When a Ba atom occupying a La lattice site in LaK2RbBr6 [R3] (1 in 4) is calculated with DFT (PBEsol), the substitution energy E_sub is 2.73 eV. We ran DFT (PBEsol) on Hf substituting for Ca in Ca2Ni3GaSi4 [P-4m2] (1 in 8) and found that its substitution energy E_sub is -0.29 eV. When Sb substituting for Sn in Pd3Sn2S2 [I213] (1 in 8) is calculated with DFT (PBEsol), the substitution energy E_sub is 0.29 eV. When a Hf atom occupying a Zr lattice site (7-fold site) in CoZr3Si3 [C2/m] (1 in 18) is calculated with MACE-MPA-0 (machine-learned potential), the substitution energy E_sub is 0.23 eV. We ran r²SCAN+D3(BJ) on a Sn atom occupying a Se lattice site (site 1 of 2) in epsilon-indium(II) selenide (1 in 16) (remark: doubtful) and found that its substitution energy E_sub is 3.02 eV. We ran HSE06 hybrid DFT on a Sn atom occupying a Ga lattice site (site 1 of 2) in Ga4CaO7 [C2/c] (1 in 8) and found that its substitution energy E_sub is 3.10 eV. When Ag substituting for Mg in MgRhZn [I4mm] (1 in 9) is calculated with HSE06 hybrid DFT (remark: doubtful: it includes the strain energy of another functional's geometry), the substitution energy E_sub is 0.74 eV. When an Al atom occupying a Ge lattice site in PtPdGe [P63mc] (1 in 12) is calculated with HSE06 hybrid DFT (remark: doubtful: it includes the strain energy of another functional's geometry), the substitution energy E_sub is -0.99 eV. We ran r²SCAN+D3(BJ) on a Sb atom occupying a Se lattice site (site 1 of 2) in Ga2Ag2Se3Te [C2] (1 in 12) and found that its substitution energy E_sub is 1.74 eV. When As substituting for Se (site 4 of 6) in Cu3GaAl2Se6 [C2] (1 in 12) is calculated with r2SCAN meta-GGA, the substitution energy E_sub is 1.35 eV. We ran r²SCAN+rVV10 on Fe substituting for Ni (site 3 of 4) in Sc2Ni9Ga [P4/mmm] (1 in 36) (remark: doubtful: it includes the strain energy of another functional's geometry) and found that its substitution energy E_sub is 0.68 eV. We ran MACE-MPA-0 (machine-learned potential) on a Si atom occupying an Al lattice site (site 1 of 2) in Al2Rh4FeMg [P4/mmm] (1 in 8) and found that its substitution energy E_sub is 0.23 eV. We ran HSE06 hybrid DFT on In substituting for Zn in Cr4ZnC2P [P-6m2] (1 in 4) (remark: doubtful: it includes the strain energy of another functional's geometry) and found that its substitution energy E_sub is -8.66 eV. When an As atom occupying a S lattice site (site 2 of 3) in Ta2Hf3S3Se7 [P3m1] (1 in 9) is calculated with rVV10, the substitution energy E_sub is 2.53 eV. When a Lu atom occupying a Mo lattice site in D019 Ir3Mo (1 in 6) is calculated with DFT (PBEsol), the substitution energy E_sub is -0.83 eV. When a Ni atom occupying a Zn lattice site in ZnPtSr [P-6m2] (1 in 8) is calculated with PET-OMat-S (machine-learned potential), the substitution energy E_sub is 0.86 eV.